Calculated properties

YB3O6 (C2/c)
functional: DFT-r2SCAN
calculated band gap: 5.39 eV

MoMgBa2O6 (Fm-3m)
functional: DFT-r2SCAN
bulk modulus: 134 GPa

Na2Mg2Zr6In2N3 (P-3m1)
functional: DFT-r2SCAN
density: 5.09 g/cm³
energy above competing phases: 46 meV/atom
cohesive energy: 4.82 eV/atom
states at Fermi level: 0.38 per eV per atom

Ga5Ni4Co3 (Pmm2)
functional: DFT-r2SCAN
bulk modulus: 175 GPa

IrGd4Te3 (I-43m)
functional: r²SCAN+rVV10
volume: 29.0 Å³ per atom

Bi2Mg23Hg8Te31 (Pm)
functional: HSEsol
density: 5.03 g/cm³
energy above competing phases: 49 meV/atom

Ti5Hg3Br4Cl6 (Cm)
functional: rev-vdW-DF2
formation energy: -1.21 eV per atom

TlMgI3 (Pnma), (101) surface
functional: DFT-r2SCAN
surface energy: 0.16 J/m²

Ti4ZrScZn12O7N11(010) slab (Pc)
functional: RPBE
adsorption energy of whole CH4 in RPBE: -0.19 eV

SrLa8Zr7N16 (P-1)
functional: a learned potential, harmonic, on a structure that the potential relaxed and DFT didn't
lowest optical phonon at Γ (negative if imaginary) by a learned potential: 112 cm⁻¹
highest phonon at Γ without the LO shift by a learned potential: 549 cm⁻¹
lowest phonon among the waves that double the cell (negative if imaginary) by a learned potential: 72 cm⁻¹
most imaginary phonon (negative, or 0 if there is none) by a learned potential: 0 cm⁻¹
top of the phonon spectrum by a learned potential: 549 cm⁻¹
mean phonon frequency by a learned potential: 287 cm⁻¹

Ag3SF (P1)
functional: r²SCAN+rVV10
density: 7.62 g/cm³
energy above competing phases: -17 meV/atom
cohesive energy: 3.27 eV/atom

chalcopyrite cadmium germanium arsenide
functional: DFT-HSE06
calculated least direct gap: 0.44 eV
calculated band gap with spin-orbit coupling: 0.38 eV
measured: band gap 0.53 eV (0 K), band gap 0.54 eV (298 K)

MgLaCsTe3 (Cmcm)
functional: r²SCAN+rVV10
density: 4.71 g/cm³
energy above competing phases: 7 meV/atom
cohesive energy: 3.89 eV/atom

HoErOs4 (P63mc)
functional: r²SCAN+rVV10
density: 17.36 g/cm³
energy above competing phases: 1 meV/atom
states at Fermi level: 1.00 per eV per atom

Ca3BiI3 (Pmmm)
functional: a fit to the RPA's screening (on r²SCAN's bands)
inverse range of the screening: 1.14 Å⁻¹

Ti25N26(0001) slab (R-3m)
functional: DFT-r2SCAN
remark: on (0001), O next to Ti, H to N and Ti
barrier to splitting gaseous H2O in r2SCAN: 0.06 eV
barrier to splitting adsorbed H2O in r2SCAN: 0.19 eV
transition-state energy for splitting H2O in r2SCAN: 0.06 eV